DFT-HSE06 gives Ba4Sr2Sn3Tc3O18 (space group P4/mbm, no. 127) a calculated least direct gap of 2.20 eV, a density of 6.96 g/cm³ and an energy above competing phases of 11 meV/atom.

DFT-r2SCAN predicts that the FeCo2B (111) surface (space group Pnma, no. 62) has a work function of 4.48 eV.

DFT-r2SCAN predicts that CoNi6Ga (space group P-6m2, no. 187) has a formation energy of -0.12 eV/atom.

DFT-r2SCAN gives Co5NiGe3 (space group Pnma, no. 62) a shear modulus of 78 GPa and a Young's modulus of 206 GPa.

DFT-r2SCAN predicts that AgScMoO5 (space group Cmce) has a net magnetic moment of 0.00 μB/atom.

r²SCAN+rVV10 predicts that PtTiTe2 (space group P3m1, no. 156) has a density of 7.95 g/cm³ and a cohesive energy of 4.77 eV/atom.

DFT-r2SCAN predicts that LaCu2Au4 (space group I4/mmm) has a net magnetic moment of 0.00 μB/atom.

DFT-r2SCAN gives Cs5Li3Al6TiF30 (space group Cm) a volume of 16.1 Å³/atom.

DFT-r2SCAN gives Ag2CdSnSe4 (space group P-42m, no. 111) a volume of 28.0 Å³/atom.

DFT-r2SCAN predicts that Li8TiAl7Si8 (space group F-43m, no. 216) has a density of 2.05 g/cm³, an energy above competing phases of 82 meV/atom, a cohesive energy of 3.54 eV/atom and a states at Fermi level of 0.15 per eV per atom.

r²SCAN+U gives Mn2GeWO6 (space group R3) a net magnetic moment of 0.00 μB/atom.

DFT-r2SCAN gives TiGa2Sn2 (space group Pn-3m, no. 224) a density of 6.11 g/cm³, an energy above competing phases of 104 meV/atom, a cohesive energy of 3.56 eV/atom and a states at Fermi level of 0.31 per eV per atom.

DFT-r2SCAN predicts that the CeMnFeB6 (130) surface (space group Imm2, no. 44) has a surface energy of 2.34 J/m2.

r²SCAN+rVV10 predicts that Nb2MoO6 (space group C2, no. 5) (remark: the magnetic order is undecided) has a largest atomic moment of 1.12 μB, a magnetisation of 0.15 T and a size of the spin polarisation at Fermi level of 99 %.

DFT-r2SCAN predicts that Sc2ZrO5 (space group Cmcm, no. 63) has a net magnetic moment of 0.00 μB/atom.

r²SCAN+U gives CeTm2O4 (space group I4/mmm, no. 139) (remark: 4f moments left out; the magnetic order is undecided) a largest atomic moment of 1.10 μB, a magnetisation of 0.16 T, a size of the spin polarisation at Fermi level of 42 % and a lead of parallel spins over the best other order of 0.0 meV per magnetic atom.

DFT-r2SCAN gives barium dimolybdate (space group Pbcm, no. 57) a net magnetic moment of 0.00 μB/atom.

DFT-HSE06 gives iron antimonate (space group I41md, no. 109) a mean altermagnetic splitting in HSE06 of 0.156 eV.

DFT-r2SCAN predicts that Cd2SnSiP4 (space group I-4, no. 82) has a formation energy of -0.23 eV/atom.

DFT-r2SCAN gives the (107) surface of Ni2Pd3 (space group I4/mmm) a surface energy of 1.76 J/m2.

r²SCAN+U gives Cu2CrO5 (space group I41/a) a density of 4.71 g/cm³ and an energy above competing phases of 64 meV/atom.

r²SCAN+rVV10 predicts that ordered NiSe0.5S0.5 (space group P-6m2, no. 187) has a formation energy of -0.42 eV/atom.

DFT-r2SCAN predicts that Ti5Ge4 (space group Pnma, no. 62) has a bulk modulus of 138 GPa.

DFT-PBEsol gives Hf5Ti12Pd6Cu2 (space group I4/mmm, no. 139) a net magnetic moment of 0.00 μB/atom.